First-principles data

According to vdW-DF-cx, MoO3-II (P21/m) has a formation energy of -2.01 eV/atom. Experimentally, MoO3 (orthorhombic MoO3 type, Pnma) has a formation enthalpy of -180.3 kcal/mol (298 K).
According to PBEsol, a NiPtV(100) slab (#44) (6.6 Å film) has a calculated E_gap of 0.00 eV.